- ScBiO2I2 (P4mm, tetragonal): TASK mean electron effective mass 3.10 m_e
- TiSiC2 (P3m1, trigonal): PBEsol (remark: doubtful) mean electron effective mass 0.26 m_e
- CsLiHfF6 (P312, trigonal): r2SCAN mean electron effective mass 0.60 m_e
- ordered MgAg2SiSe0.5S3.5 (Pm, monoclinic): r2SCAN mean electron effective mass 0.25 m_e
- HfSe2BrCl (P1): rVV10 mean electron effective mass 1.08 m_e
- NaSr2NSe (P4/mmm): r2SCAN mean electron effective mass 0.20 m_e
- BaAuH3 (R3m): HSE12s mean electron effective mass 0.32 m_e
- RbBiOTe (R3m): r2SCAN mean electron effective mass 0.29 m_e